Task: estimate the transition-state theory on ωB97M-V//r2SCAN+rVV10 result for the reaction O-Si(nPr)(OMe)2* + H2O + H2O → O-Si(nPr)(OH)(OMe)* + MeOH + H2O (co-reactant's ligand exchange; following O-H* + Si(nPr)(OMe)3 → O-Si(nPr)(OMe)2* + MeOH; the grafted Si is bonded to one O of the surface) on α-cristobalite SiO2(101) with 4.9 single silanols per nm² (1.63 nm² cell) (remark: r2SCAN+rVV10 missed its lab check on barriers).
Answer: log10 k_ads→TS (k in s⁻¹) at 100 °C -6.0, log10 k_ads→TS (k in s⁻¹) at 200 °C -2.3, log10 k_ads→TS (k in s⁻¹) at 300 °C 0.1 and log10 k_ads→TS (k in s⁻¹) at 400 °C 1.8

Task: estimate the r2SCAN result for an unsupported Ø 0.49 nm nanowire with [110] axial orientation, made of titanium nitride [Fm-3m] (6 atoms/cell, cell formula Ti3N3, 300 K, I ∥ wire axis) (remark: not checked against measurements; magnetic here, unlike the bulk, perhaps spuriously).
Answer: ballistic electrical conductance for a chemical potential shift of -0.2 eV 1.00 G₀, ballistic electrical conductance for a chemical potential shift of -0.1 eV 1.01 G₀, ballistic electrical conductance for a chemical potential shift of +0.1 eV 1.65 G₀ and ballistic electrical conductance for a chemical potential shift of +0.2 eV 2.22 G₀

Q: What does rev-vdW-DF2 give for HCl/Mo(321) (remark: this method missed its lab check on binding energies; some starts fell apart, so it may be short-lived)?
A: The ΔG of adsorption at 200 °C and a pressure of 10 Pa, harmonic adsorbate model is 0.60 eV, the ΔG of adsorption at 300 °C and a pressure of 10 Pa, harmonic adsorbate model is 0.81 eV and the ΔG of adsorption at 400 °C and a pressure of 10 Pa, harmonic adsorbate model is 1.01 eV.

Q: What does r2SCAN+rVV10 give for CH3 adsorbed on the hydroxylated monoclinic HfO2 (-111) surface (2.3 terminal OH/nm² and 2.3 bridging OH/nm²) (adsorbed as the whole molecule, 0.76 per square nanometre) (remark: not checked against measurements)?
A: The ΔE_ads (negative means binding) is -0.51 eV.

Task: estimate the ωB97M-V//ωB97X-D3(BJ) result for the gas-phase reaction HfCpCl3 + Si(NH2)4 → Hf(NH2)CpCl2 + SiCl(NH2)3 (second reactant: a molecular model of an amino group; surface modeled: silicon nitride) (remark: not checked against measurements; the pair has a much lower bound form, so the molecule may stay on the site instead).
Answer: enthalpy change of the reaction at 298 K 42.2 kJ mol⁻¹, ΔrG(100 °C, 1 bar) 36.1 kJ mol⁻¹, ΔrG(200 °C, 1 bar) 34.3 kJ mol⁻¹, ΔrG(300 °C, 1 bar) 32.4 kJ mol⁻¹ and ΔrG(400 °C, 1 bar) 30.5 kJ mol⁻¹

Q: What does r2SCAN give for a Ga atom (bonded to 4 O; 3.71 Å from the defect) at interstitial H (charge -1; as H on metal; nearest metals Zn at 1.6 Å, Zn at 1.8 Å, Ga at 3.0 Å, Zn at 3.4 Å and Zn at 3.4 Å) in amorphous InGaZnO4 quenched at 3 K/ps (remark: such values missed their lab check; a learned potential made the glass; usually not the lowest form at this charge; includes a lasting rearrangement of the glass)?
A: The ⁷¹Ga C_Q is 8.8 MHz and the ηQ is 0.24.

Q: What does optB88-vdW//r2SCAN+rVV10 give for the reaction HfCp(NMe2)3 → C11H22HfN3* + H* (by C-H scission; HfCp(NMe2)3 = (cyclopentadienyl)tris(dimethylamido)hafnium) at a full inhibitor layer of 1-hexyne (bound by BuCCH → C6H9* + ½ H2; 6.1 per nm²) on Cu(111) (clean surface) (surface cell area 1.48 nm²) (remark: not checked against measurements; a surface atom is drawn up, over an unknown barrier; from a constrained structure, not a true saddle)?
A: The TS energy relative to separated reactants is 4.07 eV, the activation barrier relative to the adsorbed state is 4.73 eV and the change in transition-state energy due to the inhibitor (inhibited − uninhibited, most favorable site on each) is 4.60 eV.

Q: What does optB88-vdW//rev-vdW-DF2 give for the surface reaction CHCC(O)CHC_ads → CCHCO_ads + CHC_ads over Ir(211) (remark: not checked against measurements)?
A: The ΔE_rxn (species adsorbed separately) is -0.62 eV.

Task: estimate the RPBE + harmonic transition-state theory on rescaled rev-vdW-DF2 geometries and vibrations result for inward migration of H at the C54-TiSi2(111) surface with Si termination (axes a < b < c, the most weakly bound atom of an adsorbed layer of 10.3 H atoms/nm² (7 per cell), with the others left on the surface, from its most stable site on the surface to that up to 2.15 Å deep, no tunneling) (remark: not checked against measurements; the clean surface is partly reconstructed; the shallow and deep sites lie at nearly one depth; the layer reconstructs the surface, and other reconstructions may be lower).
Answer: common logarithm of the first-order rate constant (s⁻¹) at 200 °C 1.7, common logarithm of the first-order rate constant (s⁻¹) at 300 °C 3.7 and common logarithm of the first-order rate constant (s⁻¹) at 400 °C 5.1

Task: estimate the detailed balance with unit sticking on RPBE//rev-vdW-DF2 result for Ru(chd)(CO)3 adsorbed on Ru(10-15) (chd: 1,3-cyclohexadiene) (remark: the same calculation in rev-vdW-DF2 missed its lab check on binding energies; some starts fell apart, so it may be short-lived).
Answer: desorption rate constant at 200 °C, log10(k/s⁻¹) 6.5, desorption rate constant at 300 °C, log10(k/s⁻¹) 9.0 and desorption rate constant at 400 °C, log10(k/s⁻¹) 10.7

Q: What does r2SCAN + a Boltzmann size-effect model give for nickel disilicide [Fm-3m] ((111) surface orientation, in-plane transport direction orthogonal to [10-1], no grain boundaries, purely diffuse surface scattering) (remark: not checked against measurements; its bulk resistivity comes from a calculation that missed its lab check)?
A: The thin-film resistivity at 295 K and 5 nm thickness is 28.6 μΩ·cm, the thin-film resistivity at 295 K and 10 nm thickness is 20.2 μΩ·cm and the thin-film resistivity at 295 K and 20 nm thickness is 15.7 μΩ·cm.

Q: What does HSE06 ΔSCF on r2SCAN+rVV10 geometries give for F-terminated monoclinic ZrO2(001) (7.5 bridging F/nm²) (remark: its lab check passed, but had no case like this)?
A: The EB(O 1s) (interior site ~5 Å deep, E_vac = 0, calibrated to one experimental line) is 536.17 eV.